DFT results

[DFT-PBEsol] Sr₂ZnO₃ (Immm) (remark: doubtful): mh* (harmonic average over directions) = 1.290 m0